DFT results

Ti(CH3)Cl3* → TiCl3* + CH3* on N/Ti-terminated TiN(100) by r2SCAN+rVV10//rev-vdW-DF2 (remark: the same calculation in rev-vdW-DF2 missed its lab check) => Ea from the adsorbed reactant 1.65 eV, transition-state energy relative to the gas-phase reactant -2.28 eV
reaction Al(N(CH3)2)(Cp)* → Al(N(CH3)2)* + (Cp)* on Al-terminated RuAl(100) by rev-vdW-DF2 (remark: this method missed its lab check) => Ea from the adsorbed reactant 0.46 eV
reaction N2* → 2 N* on Si-terminated tetragonal MoSi2(112) precovered with 16.9 Si per nm², simulation cell of 1.24 nm² in the surface plane by r2SCAN+rVV10//rev-vdW-DF2 (remark: the same calculation in rev-vdW-DF2 missed its lab check on clean surfaces' barriers; the surface itself rearranges; the layer rearranges into a lower form than its reference; the layer has a lower arrangement that the search missed; counts from the reactant's rearranged layer) => Ea from the adsorbed reactant 0.56 eV, reverse reaction barrier with respect to separately adsorbed products 2.13 eV
CH2CH(CH2)O* → CH2CH(CH)O* + H* on Mo(321) by RPBE//rev-vdW-DF2 => Ea from the adsorbed reactant 1.18 eV
the reaction CCHCH2CHC* → CCHCHCHC* + H* on Ir(111) by r2SCAN+rVV10//rev-vdW-DF2 (remark: the same calculation in rev-vdW-DF2 missed its lab check) => Ea from the adsorbed reactant 1.14 eV
CH3C(O)N* → CH3CN* + O* on Cu(111) by r2SCAN+rVV10//rev-vdW-DF2 (remark: the same calculation in rev-vdW-DF2 missed its lab check) => Ea from the adsorbed reactant 1.14 eV
the reaction CH3CHCHC* → CH3CCHC* + H* on Al/Ir-terminated IrAl(110) by r2SCAN+rVV10//rev-vdW-DF2 (remark: the same calculation in rev-vdW-DF2 missed its lab check) => Ea from the adsorbed reactant 0.99 eV
CH2C(C)C(CH2)CH2* → CH2C(C)C(CH)CH2* + H* on Ru(10-15) by RPBE//rev-vdW-DF2 => Ea from the adsorbed reactant 1.20 eV